Computed values

## W (110), bare, reaction AlEt3 → C6H14Al* + H* (by C-H scission; AlEt3 = triethylaluminium), 1.13 nm² supercell
r2SCAN+rVV10 results
remark: not checked against measurements
reaction energy with the products still adsorbed, referenced to the separated reactants: -3.30 eV

## Si-terminated C54-TiSi2(111) surface with one Si atom at 3.1 Å depth replaced by Ru, indexed with a < b < c
r2SCAN+rVV10 on rescaled rev-vdW-DF2 geometries results
remark: the same calculation in rev-vdW-DF2 missed its lab check on pure metals; the clean surface is partly reconstructed
substitution energy of Ru for Si relative to bulk Ru and bulk Si: 0.59 eV
E_segr from a like site at 4.4 Å depth to this site (negative if exothermic): -0.46 eV

## InGaZnO4 (P2/m), W on In's site next to Zn on Ga's site, Ga and Zn ordered in rows, charge +2, on the In site with 6 O at 2.15 to 2.21 Å, atom: W with 6 O at 1.84 to 2.07 Å, part of the defect
r2SCAN ΔSCF results
remark: such values missed their lab check, which had only other elements
W 4f initial-state CLS vs. W_Ga (q = +3): -0.54 eV

## H-covered Si(001)-2×1, strained by +3.0% in its plane, reaction H* + H* → H2(g) (recombinative desorption) at neighbouring atoms of two dimers in one row (Si-H and Si-H), 2.51 nm² surface cell
transition-state theory on RPBE//r2SCAN+rVV10 results
remark: r2SCAN+rVV10 missed its lab check on barriers
log10 of k in 1/s for the activated step at a temperature of 400 °C: -1.7
log10 of k in 1/s for the activated step at a temperature of 600 °C: 1.9
log10 of k in 1/s for the activated step at a temperature of 800 °C: 4.1
log10 of k in 1/s for the activated step at a temperature of 1000 °C: 5.7

## 2-atom Ag cluster on Ru(0001), with a full layer of H in fcc hollows, no reaction with the surface
RPBE results
remark: the same calculation in r2SCAN+rVV10 missed its lab check
energy of the heaped or upright form less the flat-lying form: 0.27 eV

## amorphous 2:2:1 indium-gallium-zinc oxide, In atom (bonded to 5 O at 2.08 to 2.18 Å), pristine, quenched model 4
LAK on r2SCAN geometries results
remark: such values missed their lab check, which had only other elements; a learned potential made the glass
QCC C_Q for In-115: 224 MHz

## amorphous Si3N4, surface groups: 4.3 NH2/nm² + 4.3 NH/nm², reaction C2F3O2* + H* → CF3COOH at a full inhibitor layer of CF3COOH (bound by CF3COOH + NH2* → C2O2F3* + NH3; 3.4 per nm²), 1.16 nm² supercell
transition-state theory on ωB97M-V//r2SCAN+rVV10 results
remark: r2SCAN+rVV10 missed its lab check on layers' densities and losses; its edge-sharing tetrahedra may be unusually reactive; no saddle was found; one patch of a glass that a learned potential made; the loss may only thin the layer; the slab has a lower form; with estimated vibrations
log10 of the site-normalised net rate (s⁻¹) at 150 °C, parallel reactions not considered: -28.2
log10 of the site-normalised net rate (s⁻¹) at 250 °C, parallel reactions not considered: -19.4
log10 of the site-normalised net rate (s⁻¹) at 350 °C, parallel reactions not considered: -13.5
log10 of the site-normalised net rate (s⁻¹) at 450 °C, parallel reactions not considered: -9.2

## Ge–O bond cleavage in GeF3-OSiH3, a cluster model of oxidized SiGe, via acidic hydrolysis with H3O⁺ in aqueous solution, 3 further explicit waters, etchant at 1 mol/L
ωB97M-V/SMD//B3LYP-D4 results
remark: this method missed its lab check
electronic energy of the entrance-channel complex relative to the separated-reactant asymptote: -22.4 kJ mol⁻¹
product complex (PC) electronic energy relative to infinitely separated reactants: -81.0 kJ mol⁻¹

## rocksalt SrO/BaO (001) superlattice, fully relaxed P4/mmm cell, repeat of 1 + 1 cation layers
r2SCAN+rVV10 results
remark: not checked against measurements; its symmetry isn't settled
ECN of Ba: 6
maximum deviation of barium from its ideal crystallographic position: 0.00 Å
maximum deviation of oxygen from its ideal crystallographic position: 0.00 Å

## amorphous In-Ga-Zn oxide (In:Ga:Zn = 2:1:2), O atom (bonded to 3 In and 1 Zn; 2.45 Å from the defect) at an O vacancy holding one H (charge +1; as H on metal; the missing O was bonded to 2 In and 2 Zn; nearest metals In at 2.1 Å, In at 2.3 Å, Zn at 2.5 Å, Zn at 3.1 Å and In at 3.7 Å)
DFT (r2SCAN) results
remark: such values missed their lab check; a learned potential made the glass
nuclear quadrupole coupling constant C_Q of ¹⁷O: 2.33 MHz
electric-field-gradient (EFG) asymmetry η: 0.66

## amorphous ternary oxide containing indium and zinc in a mole ratio of 5 to 1, O atom (bonded to 4 In; 3.07 Å from the defect) at interstitial H (charge -1; as H on metal; nearest metals In at 1.9 Å, In at 2.0 Å, In at 2.2 Å, In at 3.2 Å and Zn at 3.3 Å)
DFT (r2SCAN) results
remark: not checked against measurements; a learned potential made the glass; usually not the lowest form at this charge; without the cell's charged background, about 0.2 eV higher per unit of positive charge; with the core hole its sign may differ
initial-state O 1s core-level binding energy shift relative to the O average in the defect-free film: 0.53 eV
O 1s BE shift (initial state only, same atom, defective minus pristine): 0.11 eV

## bare alpha-Al2O3 (0001), Br atom (bonded to Al of the surface) of reacted SiBr4 (split into Br3Si (on Al and O) and Br (on Al)), at a coverage of 0.73/nm²
r2SCAN ΔSCF on r2SCAN+rVV10 geometries results
remark: its lab check passed, but had no case like this; other products may be lower
Br 3d5/2 binding energy (referenced to the vacuum level of the adsorbate-free surface, calibrated to one measured line): 73.12 eV

## tetragonal (P42/nmc) ZrO2, clamped to the polar phase's (101) plane at +3% biaxial strain, in its own lowest orientation
DFT (PBEsol) results
remark: not checked against measurements; the tetragonal cell is distorted, and is tetragonal only on average
average high-frequency dielectric constant ε∞: 5.45

## gas-phase reaction WF6 + SiH(NH2)3 → WHF5 + SiF(NH2)3, second reactant: a molecular model of a hydride on nitride; surface modeled: silicon nitride
PW6B95-D3(BJ)//ωB97X-D3(BJ) results
remark: not checked against measurements; part of the path wasn't followed, so the barrier may be higher
activation enthalpy at 298 K relative to the separated reactants on the singlet surface: 37.5 kJ mol⁻¹

## the gas-phase dissociative electron attachment e⁻ + IrCp(NCMe) → Ir(NCMe)⁻ (as loosely held pieces) + Cp, NCMe: acetonitrile
ωB97M-V//ωB97X-D3(BJ) results
remark: not checked against measurements
Eth (thermochemical, 0 K): 2.66 eV

## In2O3:Sb (Ia-3, [Sb] = 9.5×10²⁰ cm⁻³, 3.12% of In sites), neutral dopant in a periodic supercell, site coordinated by 6 O, undoped r2SCAN lattice parameters, site symmetry -3, without SOC
LAK on r2SCAN geometries results
remark: the same calculation in HSE06 missed its lab check; another form is close in energy, and other methods may prefer it
calculated change in Eg on adding as many electrons to the undoped host in jellium: -0.015 eV
optical bandgap increase of the undoped host with as many excess electrons in a homogeneous neutralizing background: 1.671 eV
optical mass m_opt with the donors replaced by host atoms and jellium at the same free-electron count: 0.462 mₑ
unscreened plasma frequency of the undoped host with the same number of electrons in a jellium background: 2.39 eV

## the gas-phase dissociative electron attachment e⁻ + WH3 → WH2 + H⁻
CCSD(T)//ωB97X-D3(BJ) results
remark: not checked against measurements
Eth (thermochemical, 0 K): 2.15 eV

## the gas-phase reaction Ti(NMe2)3(OSiH3) → Ti(NMe2)2(OSiH3) + NMe2
CCSD(T)//PBE0-D3(BJ) results
remark: not checked against measurements
DH_298 (bond dissociation enthalpy): 344.5 kJ mol⁻¹

## β-gallium(III) oxide (C2/m), complex formed by carbon at the oxygen position and chlorine at the oxygen position, charge +1, on the O site with 3 Ga at 1.84 to 1.94 Å, atom: C with 1 O at 1.61 Å and 3 Ga at 1.94 to 1.95 Å, part of the defect
DFT (r2SCAN) results
ground-state q_Bader(C): -0.77 e

## gaseous Nb(NMe2)2, name: bis(dimethylamido)niobium
ωB97M-V//ωB97X-D3(BJ) results
Nb 5s character of the added electron's orbital in the geometry-optimised anion: 63 %
Nb 4d character of the added electron's orbital in the geometry-optimised anion: 25 %
fraction of the relaxed anion's excess-electron orbital outside the occupied free-atom shells: 7 %
root-mean-square radius of the excess electron's orbital at the optimized anion geometry: 2.9 Å

## aqueous [Ni(CH3S)(H2O)5]⁺, octahedral, triplet, ligand bound by 1 thiol S; ligand, in any protonation state: methanethiolate
B3LYP-D4/C-PCM with no outer waters results
internuclear distance between the most positively charged H and the O bonded to it: 0.971 Å
zero-point vibrational energy (ZPVE): 423.8 kJ mol⁻¹
nickel coordination number (CN): 6

## wurtzite-structure Al0.67Sc0.33N containing 4.17 at.% magnesium and 4.17 at.% silicon relative to total cations, zero stress, single Al28Sc16Si2Mg2N48 SQS, monodomain state
DFT-LDA results
remark: not checked against measurements
piezoelectric coefficient e33: 2.81 C/m²
piezoelectric coefficient e31: -0.79 C/m²
piezoelectric coefficient e15: -0.27 C/m²
piezoelectric modulus e31,f of a laterally clamped film: -2.94 C/m²

## Σ3 (110) twist grain boundary in CsCl-type NiAl
RPBE results
remark: not checked against measurements
separation energy: 2.43 J/m²

## amorphous In-Ga-Zn oxide (In:Ga:Zn = 2:1:1), O atom (bonded to 3 In; 3.58 Å from the defect) at an O vacancy holding one H (charge +1; as H on metal; the missing O was bonded to 3 In and 1 Zn; nearest metals In at 1.9 Å, In at 2.2 Å, In at 2.3 Å, Ga at 3.5 Å and Zn at 3.5 Å)
HSE06 on r2SCAN geometries results
remark: such values missed their lab check; a learned potential made the glass; includes a lasting rearrangement of the glass
nuclear quadrupole coupling constant C_Q of ¹⁷O: 3.72 MHz

## gas-phase dissociative electron attachment e⁻ + AlCl(OtBu) → AlCl⁻ + OtBu
ωB97M-V//ωB97X-D3(BJ) results
remark: not checked against measurements
Eth (thermochemical, 0 K): 2.70 eV

## ClOF → ClO + F (gas phase)
ωB97M-V//ωB97X-D3(BJ) results
remark: not checked against measurements
D_0: 1.53 eV

## the 180° domain wall on (10-10) in wurtzite Al0.870La0.130N, the zigzag inversion boundary IDB*, one random arrangement of 216 sites
r2SCAN+rVV10 results
cell length a (monodomain): 3.215 Å
c-axis lattice constant of the single-domain state: 5.148 Å

## amorphous 3:1:2 indium-gallium-zinc oxide, O atom (bonded to 2 In and 2 Zn at 1.96 to 2.14 Å), pristine, quenched model 5
HSE06 on r2SCAN geometries results
remark: such values missed their lab check; a learned potential made the glass
nuclear quadrupole coupling constant C_Q of ¹⁷O: -2.47 MHz

## CH2CCH2(ads) on NiSi2(111) with Si termination
rev-vdW-DF2 results
remark: this method missed its lab check on binding energies
harmonic-oscillator adsorption free energy at 10 Pa, 200 °C: -0.64 eV
harmonic-oscillator adsorption free energy at 10 Pa, 300 °C: -0.36 eV
harmonic-oscillator adsorption free energy at 10 Pa, 400 °C: -0.08 eV

## (101)-oriented alpha-cristobalite SiO2 with 4.9 Q3 Si-OH surface sites per nm², band of the Si-H stretch of SiH3 bonded to O (3 modes per cell) at the reacting site after the step O-H* + SiH3(NiPr2) → O-SiH3* + HNiPr2, cell area 1.6 nm²
rev-vdW-DF2 results
remark: not checked against measurements; the product may have lower forms
infrared intensity per cell for polarization perpendicular to the surface: 28 km/mol

## pseudomorphic Re on a WSe2 monolayer, 1 monolayer
r2SCAN+rVV10 results
remark: a form with a torn or sheared substrate is lower
workfunction: 5.37 eV
minimum interatomic distance between the first monolayer and substrate Se: 2.48 Å
mean Bader charge per first-layer atom: 0.26 e
unsigned Hirshfeld spin moment per atom in the outermost layer: 1.48 μ_B
d-band center of the topmost atomic layer (EF = 0): -0.72 eV

## NH3(a) → NH2(a) + H(a) on the Mo(321) surface with a preadsorbed carbon density of 9.0 atoms/nm², surface cell area 1.11 nm²
harmonic transition-state theory on rev-vdW-DF2 results
remark: this method missed its lab check on clean surfaces' barriers; the surface itself rearranges; the search may have missed a lower arrangement of the layer; may include a further rebuilding of the surface; any barrier to entering the layer is left out
decadic logarithm of the reactive sticking coefficient at 300 °C in the absence of blocking by the layer: 0.0